Computed values

## La₂NpO₆ (space group C2/m)
r2SCAN+U results
magnetization: 0.090 T

## Ca₂LaMg₂In₂ (space group R3̄m)
r2SCAN meta-GGA results
magnetization: 0.042 T
spin polarisation P(E_F): 46 %